Computed values

Crystal & System & Functional & Remark & Result \\
\hline
amorphous indium gallium oxide with an atomic In:Ga ratio of 1:2 & O atom (bonded to 1 In and 2 Ga; 3.41 Å from the defect) at an O vacancy (charge 0; the missing O was bonded to 2 In and 1 Ga; nearest metals In at 1.6 Å, Ga at 1.8 Å, In at 2.7 Å, Ga at 3.0 Å and Ga at 3.3 Å) & HSE06 on r2SCAN geometries & such values missed their lab check; a learned potential made the glass & electric quadrupole coupling constant C_Q of the O-17 nucleus 4.95 MHz \\
amorphous In-Zn oxide (In:Zn = 1:2) & O atom (bonded to 2 In and 2 Zn at 1.97 to 2.34 Å), defect-free, quenched sample 7 & HSE06 on r2SCAN geometries & such values missed their lab check; a learned potential made the glass; the sign means little, as η is near 1 & electric quadrupole coupling constant C_Q of the O-17 nucleus 2.25 MHz \\
amorphous In-Ga-Zn oxide (In:Ga:Zn = 5:1:3) & O atom (bonded to 2 In and 2 Zn; 2.75 Å from the defect) at two interstitial H from a split H2 (charge 0; as one H on metal and a hydroxyl; the metals nearest to either H are Zn at 1.7 Å, Zn at 2.0 Å, In at 2.5 Å, In at 2.6 Å and In at 2.6 Å) & HSE06 on r2SCAN geometries & such values missed their lab check; a learned potential made the glass & electric quadrupole coupling constant C_Q of the O-17 nucleus 2.89 MHz \\
amorphous InGaZnO4 of low density (5.53 g/cm³) & O atom (bonded to 2 In and 1 Zn; 3.45 Å from the defect) at an O vacancy with one H 3.2 Å away (charge -1; as H on metal; the missing O was bonded to 3 In and 1 Ga; the metals nearest to the vacant site are Zn at 1.4 Å, In at 1.8 Å, In at 2.3 Å, Ga at 3.0 Å and Ga at 3.5 Å) & r2SCAN & such values missed their lab check; a learned potential made the glass; metals trap two of the electrons, and in HSE06 such forms are almost never as stable as charge +1; includes a lasting rearrangement of the glass & electric quadrupole coupling constant C_Q of the O-17 nucleus 4.55 MHz; EFG asymmetry parameter η 0.73 \\
amorphous In-Zn oxide (In:Zn = 1:1) & O atom (bonded to 1 In and 3 Zn at 1.95 to 2.14 Å), defect-free, quenched sample 7 & HSE06 on r2SCAN geometries & such values missed their lab check; a learned potential made the glass & electric quadrupole coupling constant C_Q of the O-17 nucleus -3.16 MHz \\
amorphous gallium zinc oxide with an atomic Ga:Zn ratio of 1:5 & O atom (bonded to 5 Zn; 3.83 Å from the defect) at an O vacancy holding one H (charge -1; as H on metal; the missing O was bonded to 4 Zn; nearest metals Zn at 1.6 Å, Zn at 1.8 Å, Zn at 1.8 Å, Zn at 2.5 Å and Zn at 3.4 Å) & r2SCAN & such values missed their lab check; a learned potential made the glass; metals trap two of the electrons, and in HSE06 such forms are almost never as stable as charge +1 & electric quadrupole coupling constant C_Q of the O-17 nucleus -1.86 MHz; EFG asymmetry parameter η 0.53 \\
amorphous In-Zn oxide (In:Zn = 2:1) & O atom (bonded to 3 In and 2 Zn; 2.76 Å from the defect) at an O vacancy holding one H (charge +1; as H on metal; the missing O was bonded to 3 In; nearest metals In at 2.0 Å, In at 2.3 Å, In at 2.4 Å, In at 3.1 Å and In at 3.2 Å) & HSE06 on r2SCAN geometries & such values missed their lab check; a learned potential made the glass; the structure isn't a minimum in HSE06; the sign means little, as η is near 1 & electric quadrupole coupling constant C_Q of the O-17 nucleus -1.62 MHz \\
amorphous gallium zinc oxide with an atomic Ga:Zn ratio of 5:1 & O atom (bonded to 2 Ga and 1 Zn; 3.08 Å from the defect) at an O vacancy (charge +2; the missing O was bonded to 3 Ga and 1 Zn; nearest metals Ga at 1.9 Å, Ga at 2.3 Å, Zn at 2.5 Å, Ga at 2.8 Å and Ga at 3.0 Å) & HSE06 on r2SCAN geometries & such values missed their lab check; a learned potential made the glass; includes a lasting rearrangement of the glass & electric quadrupole coupling constant C_Q of the O-17 nucleus 5.03 MHz \\
amorphous InGaZnO_x (In/Ga/Zn molar ratio 3/2/1) & O atom (bonded to 3 In and 1 Ga; 2.95 Å from the defect) at an O vacancy holding two H (charge 0; as two H on metals; the missing O was bonded to 2 In and 1 Ga; nearest metals Ga at 2.0 Å, In at 2.0 Å, In at 2.2 Å, Ga at 3.2 Å and Ga at 3.4 Å) & r2SCAN & such values missed their lab check; a learned potential made the glass & electric quadrupole coupling constant C_Q of the O-17 nucleus 3.42 MHz; EFG asymmetry parameter η 0.42 \\
amorphous indium zinc oxide with an atomic In:Zn ratio of 1:3 & O atom (bonded to 3 In and 1 Zn at 2.08 to 2.35 Å), pristine structure from quench run 5 & HSE06 on r2SCAN geometries & such values missed their lab check; a learned potential made the glass & electric quadrupole coupling constant C_Q of the O-17 nucleus 2.23 MHz \\
non-crystalline In$_{2}$O$_{3}$ & O atom (bonded to 4 In; 2.49 Å from the defect) at interstitial H (charge -1; as a hydroxyl; nearest metals In at 2.5 Å, In at 2.6 Å, In at 2.7 Å, In at 2.9 Å and In at 3.0 Å) & HSE06 on r2SCAN geometries & such values missed their lab check; a learned potential made the glass; it may ionize in a larger cell; metals trap two of the electrons, and in HSE06 such forms are almost never as stable as charge +1 & electric quadrupole coupling constant C_Q of the O-17 nucleus 2.59 MHz \\
amorphous InGaZnO_x (In/Ga/Zn molar ratio 5/1/6) & O atom (bonded to 1 In, 1 Ga and 2 Zn; 3.08 Å from the defect) at an O vacancy with one H 2.7 Å away (charge -1; as H on metal; the missing O was bonded to 1 In and 3 Zn; the metals nearest to the vacant site are Zn at 1.6 Å, Zn at 1.8 Å, In at 2.0 Å, Zn at 2.2 Å and Zn at 3.1 Å) & HSE06 on r2SCAN geometries & such values missed their lab check; a learned potential made the glass; it may ionize in a larger cell; metals trap two of the electrons, and in HSE06 such forms are almost never as stable as charge +1 & electric quadrupole coupling constant C_Q of the O-17 nucleus -3.91 MHz \\